{"compound": "SiH3SiH2SiH2/iPr-amd-covered CoSi2(111) (Si-terminated, 1.3 iPr-amd/nm²)", "system": "1.49 nm² cell, iPr-amd: N,N'-diisopropylacetamidinate", "method": "r2SCAN+rVV10//rev-vdW-DF2", "remark": "the same calculation in rev-vdW-DF2 missed its lab check on clean surfaces", "formation energy (against SiH4(g) and H2(g)) [eV]": -1.07}
{"compound": "elementary step N(CH3)2* → CH3NCH2* + H* on the Al-terminated (110) surface of Al3Ta at a preadsorbed Al coverage of 17.2 nm⁻²", "system": "1.4 nm² surface supercell", "method": "optB88-vdW//rev-vdW-DF2", "remark": "not checked against measurements; the surface itself rearranges", "reaction energy (each species adsorbed separately) [eV]": 0.70}
{"compound": "antipolar orthorhombic (Pbca) HfO2 with Y on 6.25% of the cation sites and compensating vacancies on 1.56% of the O sites", "system": "clamped to the polar phase's (001) plane at +1% biaxial strain, in its own lowest orientation, one quasi-random Hf30Y2O63 cell", "method": "r2SCAN+rVV10", "volume per cation site [Å³]": 33.60, "mean in-plane stress (positive if tensile) [GPa]": 3.2}
{"compound": "a C dangling bond (backed by three Si, a C adatom over a second-layer C) with added NH2 near the interface of SiO2 on the polar faces of 4H-SiC", "system": "0.4 Å into the amorphous SiO2 from interface 1, the Si face, (0001), of 4H-SiC against SiO2", "method": "HSE06", "remark": "one site in one model; the site was built around H, so may be tight; a lower structure may be missing; its depth differs with its charge; not checked against measurements", "binding energy (positive if bound) relative to a free NH2 radical (charge 0 before and after) [eV]": 3.70, "binding energy (positive if bound) relative to a free NH2 radical (Fermi level at the CBM of 4H-SiC) [eV]": 3.70}
{"compound": "wurtzite aluminum nitride", "space_group": "P6_3mc, hexagonal", "system": "Ti on the Al site paired with Ca on the Al site, charge +1, spin 1/2, about C1 symmetry, nucleus: N with 4 Al at 1.85 to 1.90 Å, 2.79 Å from the atom with the most spin", "method": "PBEsol on HSE06 geometries", "isotropic ¹⁴N hyperfine coupling a [MHz]": 1.67, "axial ¹⁴N hyperfine coupling b (A∥ = a + 2b) [MHz]": 3.23, "quadrupole coupling eQVzz/h of ¹⁴N [MHz]": 0.08, "net spin on the atom (in its Voronoi cell) [electrons]": 0.060}
{"compound": "Mo(110)/amorphous Al2O3/Mo(110) with an excess of 6.2 O atoms nm⁻²", "system": "Al atom (bonded to 3 O at 1.72 to 1.77 Å and 1 C at 1.89 Å; bonded to the added C; 2.8 Å into the amorphous Al2O3 from the electrode's outer plane) at C on O's site (0.9 Å outside the electrode's outer plane) in a stack", "method": "r2SCAN ΔSCF", "remark": "atoms' shifts narrowly missed their lab check; one small model of the interface; the stack has a lower, rebuilt form; includes a wider rearrangement of the stack; atoms move off their sites; the shift's zero is unsure by a few tenths of an eV; the frozen core made Al's shifts 12% off in test molecules", "core-level Al 2p binding-energy shift (relative to the mean line 3 to 5.5 Å from the metal in the amorphous Al2O3 without the defect) [eV]": -1.85}
{"compound": "initially bare TiN(100), with N replaced by 2 O at 8.4 per nm²", "system": "recoil ejection of TiO from the surface, collective kick of the TiO unit (shared ligands in) along the surface normal, outward, 3 Ti–O and 1 O–Ti bonds to the surface, Ti at −0.61 Å relative to the highest atom, 0.71 nm² cell, 0 K", "method": "r2SCAN", "mean Bader charge of the Ti bonded to it (before the kick) [e]": 1.98}
{"compound": "CdMg3Te4", "space_group": "P-43m, cubic", "system": "Pd on the Mg site, ordered phase of the alloy", "method": "r2SCAN+rVV10", "remark": "this charge state isn't settled", "Bader charge of the Pd atom (defect charge +1) [e]": 0.05, "Bader charge of the Pd atom (defect charge 0) [e]": 0.03}
{"compound": "beta-gallium oxide", "space_group": "C2/m, monoclinic", "system": "Cr on the Ga site, Ga octahedral site, q=+1, 2 unpaired spins, no phonon scattering by free carriers, 1E20 cm-3, average over directions", "method": "HSE06 (partly with r2SCAN force constants) + T-matrix and Boltzmann transport", "remark": "the same calculation in r2SCAN missed its lab check on dopants that give free carriers; the defect's scattering is probably a little low; leaves out scattering by the defect's spin or reorientation; the change in the bonds probably reaches beyond the atoms calculated", "lattice thermal conductivity at 200 K [W/(m K)]": 21.9, "lattice thermal conductivity at 400 K [W/(m K)]": 10.5, "lattice thermal conductivity at 600 K [W/(m K)]": 7.05}
{"compound": "transport of a substitutional Mg atom with an accompanying vacancy on the Ru sublattice along the Σ3 (111)[1-10] symmetric tilt grain boundary of CsCl-prototype RuAl", "method": "PBEsol", "remark": "not checked against measurements", "migration barrier (along [1-10]) [eV]": 3.06, "migration barrier (along [11-2]) [eV]": 3.06, "migration barrier in the easiest direction minus the bulk's [eV]": 0.60, "migration barrier in the easiest direction minus the bulk's, plus the segregation energy [eV]": -0.75}
{"compound": "(0001) face of wurtzite-structure ZnO after hydroxylation, carrying 5.6 OH bridges per nm²", "system": "surface Zn atom (bonded to 3 O, and to Br of the adsorbate; 1.1 Å below the adsorbate-free surface's top heavy atom; one of 2 alike) beside the adsorbed product of the step O-H* + SnBr4 → O-SnBr3* + HBr, coverage 0.92 × 10¹⁴ cm⁻²", "method": "PBEsol ΔSCF on r2SCAN+rVV10 geometries", "remark": "its lab check passed, but had no case like this; the slab has an unscreened polarization field; the slab's own field lowers the top's lines by roughly 0.2 eV against the substrate's; the product may have lower forms", "core-level Zn 2p3/2 binding-energy shift (relative to the substrate's own line) [eV]": 0.34}
{"compound": "near-interface carbon interstitial in Al2O3/4H-SiC(0001)", "system": "1.0 Å into the amorphous Al2O3 from interface 1, the Si face, (0001), of 4H-SiC against Al2O3, bonded to 1 O + 1 Si at charge +2, bonded to 1 Al + 1 H + 1 O + 1 Si at charge -2", "method": "TASK", "remark": "one site in one model; shallow levels aren't counted; includes a wider rearrangement of the stack; the defect moves or rebonds away from this site", "stable charge with the Fermi level at the VBM of 4H-SiC [e]": 2, "stable charge with the Fermi level at the CBM of 4H-SiC [e]": -2}
{"compound": "niobium diboride", "space_group": "P6/mmm, hexagonal", "system": "O diffusing interstitially, O adjacent to 1 B at the highest saddle for diffusion parallel to the (001) plane", "method": "r2SCAN", "remark": "the real crystal is probably full of vacancies, unlike this ideal one", "shortest O-B distance [Å]": 1.41, "distance of O from the nearest ideal B site [Å]": 1.07, "length of O's hop [Å]": 1.05}
{"compound": "H-terminated Ge(111) (one H per surface Ge atom)", "system": "ordered monolayer of the alkene C10H20 (Ge-H* + R-CH=CH2 → Ge-CH2CH2R*, R = octyl), grafting density 3.61 molecules/nm², 1 per simulation cell", "method": "r2SCAN+rVV10 on rev-vdW-DF2 geometries", "remark": "not checked against measurements", "reaction energy per molecule (from the uncoated surface and the gas, negative if favourable) [eV]": -2.04}
{"compound": "gaseous OsCl4", "system": "name: osmium tetrachloride", "method": "binary-encounter-Bethe (BEB) theory on Hartree-Fock orbitals with an ωB97M-V threshold", "remark": "not checked against measurements; a ground state's spin is unsure", "electron-impact ionization rate coefficient (Maxwellian electrons, kT = 2 eV) [m³/s]": 2.4e-16, "electron-impact ionization rate coefficient (Maxwellian electrons, kT = 3 eV) [m³/s]": 2.4e-15, "electron-impact ionization rate coefficient (Maxwellian electrons, kT = 5 eV) [m³/s]": 1.8e-14}
{"compound": "gaseous MgCpPh", "system": "name: (cyclopentadienyl)(phenyl)magnesium", "method": "PBE0-D3(BJ)//ωB97X-D3(BJ)", "remark": "not checked against measurements", "vertical ionization energy [eV]": 8.24, "adiabatic ionization energy [eV]": 7.67, "adiabatic electron affinity [eV]": 0.18, "anion vertical detachment energy [eV]": 0.78}